First-principles data

the AcBbA BcCaB structure of bilayer α-In2Se3 with octahedral sides out and tetrahedral sides in (under a vertical pressure of 1 GPa, sites lettered from the bottom, anions in capitals) was studied in HSE06 on r2SCAN+rVV10 geometries (remark: not checked against measurements; a layer's own planes slip at some shifts, so it may keep its form only by symmetry), where its calculated VBM–CBM gap equals 1.28 eV.

TiO2:Al (rutile, 2 Al_Ti + 1 V_O in 8 f.u.) (lowest arrangement found, (001) film at -1% biaxial strain, space group Cm) was studied in DD-PBE0 on r2SCAN+rVV10 geometries (remark: not checked against measurements), where its calculated VBM–CBM gap equals 3.79 eV.

Within HSE06 on r2SCAN+rVV10 geometries, polar orthorhombic (Pca21) Hf0.5Zr0.5O2 with Ta on 3.12% of the cation sites and N on 1.56% of the anion sites (stress-free, one quasi-random Zr16Hf15TaO63N cell, uniform polarization reversal with oxygen crossing the cation planes, through Pbcm) is found to have a calculated VBM–CBM gap (at the transition state) of 5.08 eV.

a coherent rutile TiO2/SnO2 multilayer with periodic (001) stacking (3 and 1 cation planes in turn, stress-free, space group Imma) was studied in HSE06 on r2SCAN+rVV10 geometries (remark: not checked against measurements), where its calculated VBM–CBM gap equals 3.51 eV.

titanium-doped ZrO2 in the polar Pca2_1 phase, Ti on 12.5% of cation sites ((111) film at +2% biaxial strain, one quasi-random Zr28Ti4O64 cell) was studied in LDA (remark: not checked against measurements), where its calculated VBM–CBM gap (counting any defect levels) equals 2.93 eV.

Within HSE06 on r2SCAN+rVV10 geometries, cerium-doped Hf0.5Zr0.5O2 in the polar Pca2_1 phase, Ce on 6.25% of cation sites (clamped to the polar phase's (001) plane at -1% biaxial strain, in its own lowest orientation, one quasi-random Hf15Zr15Ce2O64 cell) (remark: not checked against measurements) is found to have a calculated VBM–CBM gap (counting any defect levels) of 4.07 eV.

Within HSE06 on r2SCAN+rVV10 geometries, the 180° domain wall on (31-40) in wurtzite AlN (an IDB* with a kink every 3½ cells, whose step moves those kinks, at -4% biaxial strain across the polar axis) (remark: not checked against measurements; small changes of the gap are unreliable) is found to have a calculated VBM–CBM gap (of a single domain, on the supercell's k-mesh) of 6.11 eV, a calculated VBM–CBM gap (with the walls, on the supercell's k-mesh) of 6.14 eV, a valence-band edge shift with respect to the single domain of -0.05 eV and a CBM shift with respect to the single domain of -0.01 eV.

Within PBEsol, Sc-doped wurtzite AlN with Sc on 4.17% of cation sites (stress-free, one quasi-random Al46Sc2N48 cell) (remark: the same calculation in HSE06 missed its lab check) is found to have a calculated VBM–CBM gap (counting any defect levels) of 4.07 eV.